DFT results

DFT-r2SCAN predicts that Si on Ga's site with added H near the interface of SiO2 on the polar faces of GaN (interface 1 (SiO$_2$ on Ga-polar GaN(0001)), 3.3 Å into the GaN) (remark: one site in one model; not checked against measurements) has a hydrogen binding energy relative to the interstitial 4.8 Å inside GaN, with the Fermi level at the valence band maximum of GaN (positive if bound) of 0.28 eV, an E$_{bind}$(H) w.r.t. H_i 4.8 Å into GaN, positive if bound, E$_F$ = E$_{midgap}$ of GaN of 0.28 eV and a dissociation energy to interstitial H 4.8 Å inside the GaN, Fermi level at the bottom of the GaN conduction band of 0.93 eV.